Q: What does Boltzmann transport at a constant relaxation time (r²SCAN's bands fitted to HSE06's, with spin-orbit coupling) give for BiSb3Te6 (space group R3m) (temperature: 900, bands: hse06, doping: 19)?
A: The Seebeck coefficient with 10¹⁹ holes per cm³ at 900 K from the bands alone is 83 μV/K, the conductivity mass with 10¹⁹ holes per cm³ at 900 K is 0.34 mₑ, the complexity factor with 10¹⁹ holes per cm³ at 900 K is 3.3, the peak power factor with holes at 900 K for 10 fs is 29.5 μW/(cm K²), the peak power factor with holes at 900 K for 10 fs along the best axis is 34.4 μW/(cm K²) and the ratio of the best axis's peak power factor with holes at 900 K to the worst axis's at that doping is 1.7.